Computed values

Within PET-MAD-S 1.6 (machine-learned potential), intermetallic LiZrIrSn (F-43m) is found to have a B_0 of 131 GPa.
the yttrium gallium nitride Y5GaN6 (P2/m) was studied in HSE, where its mean distance between the yttrium site and the 6 closest atoms equals 2.410 angstrom.
W3Si4 (I4/mmm) was studied in GGA-PBEsol, where its DOS near E_F (about ±0.2 eV) equals 0.166 states/eV per atom, its modulus of rigidity (Hill average) equals 189.4 GPa, its modulus of elasticity (Hill average) equals 452.0 GPa, its elastic stiffness coefficient c11 equals 412.1 GPa, its elastic stiffness coefficient c12 equals 163.8 GPa and its elastic stiffness coefficient c13 equals 140.6 GPa.
Within rVV10, NaTaOCl4 (C2) is found to have an effective mass of electrons of 1.08 m₀.